First-principles data

* lithium nickel uranium sulfide (LiNiU₂S₅) (Cmc2₁): r²SCAN electrons per atom (filled shells, Ni 3d) 8.6, band centre from the Fermi level (filled shells, Ni 3d) -2.30 eV, electrons per atom (filled shells, U 6d) 2.3, electrons per atom (filled shells, U 5f) 2.9, band centre from the Fermi level (filled shells, U 5f) -0.86 eV, electrons per atom (filled shells, S 3p) 4.5
* Mg-Ag-Ga compound MgAg₁₄Ga (Amm2): r²SCAN electrons per atom (filled shells, Ag 4d) 9.9, band centre from the Fermi level (filled shells, Ag 4d) -4.88 eV, electrons per atom (filled shells, Ga 4s) 1.5, band centre from the Fermi level (filled shells, Ga 4s) -6.34 eV, electrons per atom (filled shells, Ga 4p) 2.9, band centre from the Fermi level (filled shells, Ga 4p) -3.17 eV
* bismuth titanium tantalum oxide (BiTiTaO₆) (P3̄1c): r²SCAN electrons per atom (filled shells, Ta 5d) 2.3, band centre from the valence band top (filled shells, Ta 5d) -4.82 eV, electrons per atom (filled shells, O 2p) 4.9, band centre from the valence band top (filled shells, O 2p) -3.48 eV
* zirconium copper antimonide (Zr₆CuSb₂) (P6̄2m): r²SCAN electrons per atom (filled shells, Zr 4d) 3.2, band centre from the Fermi level (filled shells, Zr 4d) -1.55 eV, electrons per atom (filled shells, Cu 3d) 9.5, band centre from the Fermi level (filled shells, Cu 3d) -3.69 eV, electrons per atom (filled shells, Sb 5s) 1.5, band centre from the Fermi level (filled shells, Sb 5s) -10.16 eV
* C₁₄H₁₁ClN₂OS (P1̄): r²SCAN+rVV10 electrons per atom (filled shells, N 2p) 3.6, band centre from the valence band top (filled shells, N 2p) -6.24 eV, electrons per atom (filled shells, S 3p) 4.4, band centre from the valence band top (filled shells, S 3p) -1.30 eV, electrons per atom (filled shells, Cl 3p) 5.1, band centre from the valence band top (filled shells, Cl 3p) -3.22 eV
* sodium barium protactinium sulfide (Na₃Ba₂PaS₆) (C2/m): r²SCAN+rVV10 electrons per atom (filled shells, Ba 5p) 6.0, band centre from the valence band top (filled shells, Ba 5p) -11.52 eV, electrons per atom (filled shells, Pa 6d) 2.8, electrons per atom (filled shells, Pa 5f) 1.7, band centre from the valence band top (filled shells, Pa 5f) -0.76 eV, electrons per atom (filled shells, S 3p) 5.0
* MnGeON (P4/nmm): r²SCAN+rVV10 electrons per atom (filled shells, Mn 3d) 5.2, band centre from the Fermi level (filled shells, Mn 3d) -3.01 eV, electrons per atom (filled shells, Ge 4s) 1.6, band centre from the Fermi level (filled shells, Ge 4s) -6.02 eV, electrons per atom (filled shells, Ge 4p) 1.3, band centre from the Fermi level (filled shells, Ge 4p) -4.14 eV
* SnGe2Se6 (C2/c): r²SCAN+rVV10 electrons per atom (filled shells, Sn 5s) 1.3, band centre from the valence band top (filled shells, Sn 5s) -7.88 eV, electrons per atom (filled shells, Sn 5p) 2.0, electrons per atom (filled shells, Ge 4s) 1.3, band centre from the valence band top (filled shells, Ge 4s) -9.53 eV, electrons per atom (filled shells, Ge 4p) 2.3
* lead gold oxide (PbAuO₂) (P1̄): r²SCAN electrons per atom (filled shells, Pb 6s) 1.8, band centre from the valence band top (filled shells, Pb 6s) -6.50 eV, electrons per atom (filled shells, Pb 6p) 1.1, band centre from the valence band top (filled shells, Pb 6p) -3.52 eV, electrons per atom (filled shells, Au 5d) 9.1, band centre from the valence band top (filled shells, Au 5d) -3.62 eV
* LaCoGe (P4/nmm): r²SCAN electrons per atom (filled shells, Ge 4s) 1.4, band centre from the Fermi level (filled shells, Ge 4s) -8.70 eV, electrons per atom (filled shells, Ge 4p) 3.1, band centre from the Fermi level (filled shells, Ge 4p) -2.63 eV
* Ta-Pd-Al compound TaPd₅Al₂ (I4/mmm): r²SCAN electrons per atom (filled shells, Ta 5d) 3.7, band centre from the Fermi level (filled shells, Ta 5d) -3.60 eV, electrons per atom (filled shells, Pd 4d) 9.3, band centre from the Fermi level (filled shells, Pd 4d) -4.18 eV, electrons per atom (filled shells, Al 3p) 2.3, band centre from the Fermi level (filled shells, Al 3p) -4.42 eV
* praseodymium chromium boride (PrCr₂B₆) (Immm): r²SCAN electrons per atom (filled shells, Pr 5d) 2.1, band centre from the Fermi level (filled shells, Pr 5d) -3.73 eV, electrons per atom (filled shells, Cr 3d) 5.0, band centre from the Fermi level (filled shells, Cr 3d) -2.85 eV, electrons per atom (filled shells, B 2p) 2.5, band centre from the Fermi level (filled shells, B 2p) -4.90 eV
* yttrium nickel plutonium oxide (YNiPuO₆) (P3̄1c): r²SCAN+U electrons per atom (filled shells, Y 4d) 1.0, band centre from the valence band top (filled shells, Y 4d) -2.98 eV, electrons per atom (filled shells, Ni 3d) 8.2, band centre from the valence band top (filled shells, Ni 3d) -2.54 eV, electrons per atom (filled shells, Pu 6d) 1.6, band centre from the valence band top (filled shells, Pu 6d) -3.97 eV
* Fr2S2O7 (P-1): r²SCAN electrons per atom (filled shells, S 3p) 1.3, band centre from the valence band top (filled shells, S 3p) -6.04 eV, electrons per atom (filled shells, O 2p) 4.9, band centre from the valence band top (filled shells, O 2p) -2.67 eV
* HfPTe (Immm): r²SCAN electrons per atom (filled shells, Hf 5d) 3.1, band centre from the Fermi level (filled shells, Hf 5d) -3.13 eV, electrons per atom (filled shells, P 3p) 3.5, band centre from the Fermi level (filled shells, P 3p) -3.45 eV, electrons per atom (filled shells, Te 5s) 1.7, band centre from the Fermi level (filled shells, Te 5s) -11.35 eV
* gallium selenide (GaSe₂) (P1̄): r²SCAN+rVV10 electrons per atom (filled shells, Ga 4s) 1.0, band centre from the valence band top (filled shells, Ga 4s) -7.63 eV, electrons per atom (filled shells, Ga 4p) 1.7, electrons per atom (filled shells, Se 4p) 4.3, band centre from the valence band top (filled shells, Se 4p) -3.19 eV
* Y3Mn4Ge4 (Immm): r²SCAN electrons per atom (filled shells, Ge 4p) 3.4, band centre from the Fermi level (filled shells, Ge 4p) -2.93 eV
* Sr₃NiGe₂O₈ (P3̄m1): r²SCAN+U electrons per atom (filled shells, Ni 3d) 8.2, band centre from the valence band top (filled shells, Ni 3d) -2.31 eV, electrons per atom (filled shells, Ge 4s) 0.5, band centre from the valence band top (filled shells, Ge 4s) -6.65 eV, electrons per atom (filled shells, Ge 4p) 1.0, band centre from the valence band top (filled shells, Ge 4p) -3.52 eV
* Zr-Mn-Fe compound ZrMnFe (Amm2): r²SCAN electrons per atom (filled shells, Zr 4d) 3.2, band centre from the Fermi level (filled shells, Zr 4d) -2.00 eV, electrons per atom (filled shells, Mn 3d) 5.7, band centre from the Fermi level (filled shells, Mn 3d) -2.58 eV, electrons per atom (filled shells, Fe 3d) 6.7, band centre from the Fermi level (filled shells, Fe 3d) -2.45 eV
* calcium zinc gallium germanide (Ca₂Zn₃Ga₄Ge) (P4̄m2): r²SCAN electrons per atom (filled shells, Ge 4s) 1.4, band centre from the Fermi level (filled shells, Ge 4s) -8.88 eV, electrons per atom (filled shells, Ge 4p) 3.0, band centre from the Fermi level (filled shells, Ge 4p) -3.99 eV
* indium tin selenide (In₄SnSe₇) (Pmn2₁): r²SCAN+rVV10 electrons per atom (filled shells, Se 4p) 4.5, band centre from the valence band top (filled shells, Se 4p) -2.30 eV
* Ba₅Pt₂O₉(O₂) (C2/c): r²SCAN electrons per atom (filled shells, Ba 5p) 5.9, band centre from the valence band top (filled shells, Ba 5p) -11.42 eV, electrons per atom (filled shells, Pt 5d) 7.4, band centre from the valence band top (filled shells, Pt 5d) -4.50 eV, electrons per atom (filled shells, O 2p) 5.0, band centre from the valence band top (filled shells, O 2p) -2.78 eV
* perovskite EuFeO₃: r²SCAN+U electrons per atom (filled shells, O 2p) 5.0, band centre from the valence band top (filled shells, O 2p) -2.59 eV
* NiMnO(BO₃) (Pc): r²SCAN+U electrons per atom (filled shells, Ni 3d) 8.2, band centre from the valence band top (filled shells, Ni 3d) -3.19 eV, electrons per atom (filled shells, Mn 3d) 4.9, band centre from the valence band top (filled shells, Mn 3d) -4.19 eV, electrons per atom (filled shells, B 2p) 1.0, band centre from the valence band top (filled shells, B 2p) -6.21 eV
* calcium manganese oxide (CaMn₂O₆) (C2/m): r²SCAN+U electrons per atom (filled shells, Mn 3d) 4.8, band centre from the valence band top (filled shells, Mn 3d) -3.73 eV, electrons per atom (filled shells, O 2p) 4.8, band centre from the valence band top (filled shells, O 2p) -2.63 eV
* lanthanum cerium silicide (LaCeSi) (I4/mmm): r²SCAN electrons per atom (filled shells, La 5d) 2.1, band centre from the Fermi level (filled shells, La 5d) -1.47 eV, electrons per atom (filled shells, La 4f) 0.1, band centre from the Fermi level (filled shells, La 4f) -1.12 eV, electrons per atom (filled shells, Ce 5d) 2.4, band centre from the Fermi level (filled shells, Ce 5d) -1.51 eV
* La3MnFeS7 (P63): r²SCAN electrons per atom (filled shells, La 5d) 1.7, electrons per atom (filled shells, La 4f) 0.2, band centre from the valence band top (filled shells, La 4f) -1.77 eV, electrons per atom (filled shells, Mn 3d) 5.3, band centre from the valence band top (filled shells, Mn 3d) -2.60 eV, electrons per atom (filled shells, Fe 3d) 6.2
* Na-Sr-Sn compound Na₁₀SrSn₁₂ (I4̄3m): r²SCAN electrons per atom (filled shells, Sn 5s) 1.6, band centre from the valence band top (filled shells, Sn 5s) -6.43 eV, electrons per atom (filled shells, Sn 5p) 3.0, band centre from the valence band top (filled shells, Sn 5p) -1.48 eV
* Y8Ge3Te4Se (R-3m): r²SCAN+rVV10 electrons per atom (filled shells, Te 5s) 1.6, band centre from the Fermi level (filled shells, Te 5s) -12.37 eV, electrons per atom (filled shells, Te 5p) 4.6, band centre from the Fermi level (filled shells, Te 5p) -4.00 eV, electrons per atom (filled shells, Se 4p) 4.6, band centre from the Fermi level (filled shells, Se 4p) -4.87 eV
* C₁₁H₇NO₂ (P1̄): r²SCAN+rVV10 electrons per atom (filled shells, N 2p) 3.2, band centre from the valence band top (filled shells, N 2p) -5.50 eV
* C₁₃H₉N₃O₅ (P2₁): r²SCAN+rVV10 electrons per atom (filled shells, N 2p) 2.5, band centre from the valence band top (filled shells, N 2p) -7.08 eV
* Y7Co6Al7 (P4/mbm): r²SCAN electrons per atom (filled shells, Y 4d) 2.2, band centre from the Fermi level (filled shells, Y 4d) -2.08 eV, electrons per atom (filled shells, Co 3d) 7.9, band centre from the Fermi level (filled shells, Co 3d) -1.69 eV, electrons per atom (filled shells, Al 3p) 2.3, band centre from the Fermi level (filled shells, Al 3p) -2.50 eV